r²SCAN+rVV10 run on Ta on Mo's site in free-standing monolayer 2H-MoS2 (remark: not checked against measurements) finished: formation energy when neutral (from bcc Ta and bcc Mo) = -0.35 eV
HSE run on Sc on Mo's site in free-standing monolayer 2H-MoSe2 (remark: a lower bound, as the guest's own compounds aren't counted; not checked against measurements) finished: formation energy when neutral (Mo-rich, with Sc from hcp Sc) = 0.04 eV, formation energy when neutral (Se-rich, with Sc from hcp Sc) = -2.27 eV
rev-vdW-DF2 run on Nb on W's site in free-standing monolayer WSe2 (2H) under 2% biaxial compression (remark: depends on the cell's size; a carrier spreads over the cell; not checked against measurements) finished: formation energy when neutral (from bcc Nb and bcc W) = -0.69 eV
rev-vdW-DF2 run on Au on Te's site in free-standing monolayer 2H-MoTe2 (remark: not checked against measurements) finished: formation energy when neutral (from fcc Au and solid Te) = 2.25 eV